Calculated properties

[BEEF-vdW] tetragonal Ru2CeSi2 (I4/mmm, No. 139): magnetic moment per atom = 0.00 μB/atom
[r²SCAN0] green phase CuHo2BaO5 (remark: in its own antiferromagnetic order; 4f moments left out): magnetic moment per atom = 0.00 μB/atom
[r²SCANh] B2 RuHf (Pm-3m, No. 221): magnetic moment per atom = 0.00 μB/atom
[PBE] tetragonal Rh2GdSi2 (I4/mmm, No. 139) (remark: in its own antiferromagnetic order): magnetic moment per atom = 0.00 μB/atom
[r²SCANh] tetragonal TmNi2B2C (thulium nickel borocarbide) (I4/mmm, No. 139) (remark: 4f moments left out): magnetic moment per atom = 0.06 μB/atom
[vdW-DF2] orthorhombic Co2SiO4 (cobalt orthosilicate) (Pnma, No. 62) (remark: in its own antiferromagnetic order): magnetic moment per atom = 0.00 μB/atom
[HSE06] orthorhombic TiB (titanium monoboride) (Pnma, No. 62): magnetic moment per atom = 0.12 μB/atom
[optB86b-vdW] hexagonal Co3LuB2 (P6/mmm, No. 191): magnetic moment per atom = 0.00 μB/atom
[MS2] full-Heusler GaHfPd2: magnetic moment per atom = 0.00 μB/atom
[HSEsol] tetragonal In5RhCe (P4/mmm, No. 123): magnetic moment per atom = 0.14 μB/atom
[r²SCAN+D4] cubic Laves phase Mo2Hf: magnetic moment per atom = 0.00 μB/atom
[revPBE] V6O13 (C2/m): magnetic moment per atom = 0.21 μB/atom